Calculated properties

crystal	symmetry	case	functional	remark	axial ¹⁹⁵Pt hyperfine coupling b (A∥ = a + 2b) [MHz]
rock salt magnesium monoxide	-	platinum replacing magnesium, charge -1, spin 1/2, about D4h symmetry, nucleus: Pt with 6 O at 2.24 to 2.45 Å, part of the defect and with the most spin	DD-PBE0 on HSE06 geometries	transition-metal guests' couplings missed their lab check; the orbital term is left out, and may be large	-291
wurtzite GaN	P63mc	interstitial Pt, charge +3, spin 1/2, about C1 symmetry, nucleus: Pt with 6 N at 2.05 to 2.40 Å and 4 Ga at 2.40 to 2.71 Å, part of the defect and with the most spin	hybrid DFT (HSE06)	transition-metal guests' couplings missed their lab check; this charge is never the stable one; the orbital term is left out, and may be large	163